Simulation summary

Q: What does HSE06 hybrid DFT give for a V_{Ga}-O_{N} pair in wurtzite gallium nitride (charge -1, spin 1/2, about C1 symmetry, nucleus: Ga with 4 N at 1.92 to 1.95 Å, 1.93 Å from the atom with the most spin)?
A: The ⁶⁹Ga nuclear quadrupole coupling eQV_zz/h is -10.4 MHz, the η_EFG is 0.88, the site spin magnetisation (Voronoi-cell integration) is -0.002 electrons, the integrated s spin density inside the atomic PAW sphere is -0.005 electrons, the atomic p spin population ρ_p (PAW sphere) is -0.011 electrons and the integrated d spin density inside the atomic PAW sphere is 0.010 electrons.